At the ωB97M-V//r2SCAN+rVV10 level, a neutral N atom on As's site in clean GaAs(110) (1.35 nm² cell) (remark: r2SCAN+rVV10 missed its lab check) shows a segregation energy from the sixth atomic layer to the top atomic layer, negative if favourable of -0.29 eV, a ΔE_seg from layer 6 to layer 2, negative when the atom prefers layer 2 of -0.37 eV, a total-energy difference E_3rd layer − E_6th layer of 0.09 eV and an energy of the atom in the fourth layer relative to the sixth layer of -0.04 eV.